DFT results

Sn5S2Se2Te (R3m, #160) (under biaxial strain of +0.8% in the (10-10) plane) was studied in hybrid DFT (HSE06), where its average volume per atom equals 27.6 A^3/atom. Within DFT-PBEsol, Li2SnTe3 (Cc) is found to have a computed bandgap energy of 1.02 eV. Within PET-OMAD-S (machine-learned potential), TaRh intermetallic (Pmma, #51) is found to have a bulk elastic modulus of 238 GPa. Within DFT (r2SCAN), Hf3ZrO2Te2 (P3m1, #156) is found to have a ΔEf of -1.35 eV per atom. Within PET-OMat-S (machine-learned potential), Ga2Al3P5 (gallium aluminum phosphide) (R3m, #160) is found to have an average volume per atom of 20.9 A^3/atom. Within DFT (LDA), Rb2CdGeSe4 (I-4, #82) (keeping the K2CdGeSe4 lattice) is found to have a CBM effective mass of 0.24 m₀. Ga2SiGeO6 (P31m, #157) was studied in DFT (r2SCAN), where its computed bandgap energy equals 3.69 eV. Ti2IrRh5 intermetallic (I4/mmm, #139) was studied in BEEF-vdW, where its average volume per atom equals 14.4 A^3/atom. HgB2C8N8 (P-3m1) (at 0.5 GPa) was studied in HSE06+D3, where its computed minimum vertical band gap equals 6.443 eV. Within rev-vdW-DF2, Ru2CuAl6 intermetallic (C2/m, #12) (C2/m-type ordering) (remark: doubtful: it includes the strain energy of another functional's geometry) is found to have a ΔEf of -0.29 eV per atom. PrSCl (P4/nmm) was studied in B3LYP, where its net magnetization equals 0.67 μB per atom. Mn2FeAl3 intermetallic (P4/mmm, #123) (+2% biaxial (001) strain at constant perpendicular cell length) was studied in PBEsol+DMFT, where its maximum long-time d-shell magnetic moment in the paramagnetic phase equals 2.301 Bohr magnetons and its largest instantaneous d-shell magnetic moment equals 2.777 Bohr magnetons.